DFT results

Q: What does PBEsol give for the (100) surface of SrIr2Si2 (P4/nmm) (6.2 Å film)?
A: The work function is 3.83 eV.

Q: What does PBEsol give for Sc substituting for Hf in Be2Hf (P6/mmm) (1 in 12)?
A: The density of states within about 0.4 eV of the Fermi level is 0.585 states/eV per atom.

Task: estimate the HSE06 result for Zn2Ni6N (P4/mmm).
Answer: density of states within about 0.4 eV of the Fermi level 0.399 states/eV per atom

Task: estimate the PBEsol result for InSrP (P4/nmm).
Answer: density of states within about 0.4 eV of the Fermi level 0.307 states/eV per atom, shear modulus (Hill average) 25.20 GPa, Young's modulus (Hill average) 62.42 GPa, elastic constant C11 74.46 GPa, elastic constant C12 37.23 GPa and elastic constant C13 10.46 GPa